monoclinic HfO2 (space group P21/c), Sr on Hf's site next to W on Hf's site, charge +1, spin 1/2, about C1 symmetry, nucleus: Hf with 7 O at 2.02 to 2.24 Å, 3.08 Å from the atom with the most spin | DD-PBE0 on HSE06 geometries (remark: this charge is never the stable one) | net spin on the atom (in its Voronoi cell) -0.004 electrons
4H-silicon carbide (space group P6_3mc, #186), Si-site Re (ReSi), 4H polytype, charge +1, spin 1, on the quasi-cubic site of Si, about C3v symmetry, nucleus: Re with 4 C at 1.97 to 1.99 Å, part of the defect and with the most spin | PBEsol on HSE06 geometries | net spin on the atom (in its Voronoi cell) 1.247 electrons
ordered Hf0.5Zr0.5O2 (space group Pc, #7), W–Sc defect pair (WHf–ScHf), polar orthorhombic phase, Hf and Zr in alternate (001) planes, charge 0, spin 1/2, about C1 symmetry, nucleus: W with 7 O at 1.94 to 2.23 Å, part of the defect and with the most spin | DD-PBE0 on HSE06 geometries | net spin on the atom (in its Voronoi cell) 0.744 electrons